DFT results

When germanium substituting for silicon in Al1 Sc2 Si2 in C2/m, no. 12 (1/12 substitution) is calculated with DFT-HSE06, the density of electronic states g(E) within roughly 0.4 eV on either side of the Fermi level is 0.360 states/eV per atom.

We ran r²SCAN+SOC on the (010) Ba2 Pt1 Si1 surface in Amm2, no. 38 (10.1-Å-thick slab) and found that its vacuum work function is 2.64 eV.

We ran DFT-HSE06 on V substituting for Sn in ilmenite CdSnO3 in R-3 (1 in 8) and found that its calculated electronic gap between occupied and empty levels is 1.808 eV, its net spin magnetization integrated over the cell is 1 μ_B and its maximum site-projected spin moment is 0.858 μ_B.

When MgSnSi2O6 in R3 is calculated with r²SCAN+D3(BJ), the volume is 12.7 Å³ per atom.

We ran DFT-PBEsol on the (110) Bi3 Se2 Te2 surface in C2/m, no. 12 (12.5-Å-thick slab) and found that its density of electronic states g(E) within roughly 0.2 eV on either side of the Fermi level is 0.390 states/eV per atom.

We ran BEEF-vdW on Mn1 S4 Ti1 in C2/m, no. 12 and found that its density of electronic states g(E) within roughly 0.4 eV on either side of the Fermi level is 0.292 states/eV per atom, its spin polarisation near the Fermi level is -12.90 % and its maximum site-projected spin moment is 2.838 μ_B.

When ordered W₀.₅Mo₀.₅Se₁.₅Te₀.₅ in P-3m1, no. 164 is calculated with rev-vdW-DF2, the compression modulus is 48 GPa.

We ran MACE-MPA-0 (machine-learned potential) on CoCu3 in C2/m (remark: without LO-TO splitting) and found that its ω_max(Γ) is 241 cm-1.

When Fe1 La2 Li1 O6 in R-3, no. 148 is calculated with RS-DDH (remark: not the ground state), the calculated max. energy gap near EF is 2.141 eV, the calculated electronic gap between occupied and empty levels is 2.141 eV and the maximum site-projected spin moment is 2.671 μ_B.

We ran DFT-PBEsol on Cd1 Te3 Zn2 in Cmc2₁, no. 36 and found that its volume is 29.8 Å³ per atom.

We ran DFT-HSE06 on a neutral H interstitial in Ca4Al3Si in Pmm2 (32-atom cell, from the pure elements) (remark: doubtful: it includes the strain energy of another functional's geometry) and found that its formation enthalpy is -0.49 eV.

We ran DFT-HSE06 on Fe3RuAl12 in Amm2 and found that its median photon energy hν for optical transitions is 3.580 eV and its FeAl₃–RuAl₃ mixing energy (P42/mnm endmembers as reference) is 3.177 meV per atom.

We ran DFT-PBEsol on a neutral missing fluorine atom (site 1 of 2) in Cd4 F6 O1 in P4₂/nmc, no. 137 (supercell size: 44 atoms, reference: pure elements) and found that its formation enthalpy is 3.85 eV.

We ran PBEsol+D3(BJ) on a neutral missing indium atom (site 3 of 3) in Al1 Ga2 In3 P6 in Pm, no. 6 (supercell size: 24 atoms, reference: pure elements) (remark: doubtful: it includes the strain energy of another functional's geometry) and found that its formation enthalpy is 4.38 eV.

When O11 Ta2 W2 in R-3m, no. 166 is calculated with rVV10 (remark: without LO-TO splitting), the ω_max(Γ) is 1026 cm-1.

When Ge1 Hf1 Ni1 in P6₃mc, no. 186 is calculated with PBEsol+DMFT, the calculated energy gap is 0.00 eV.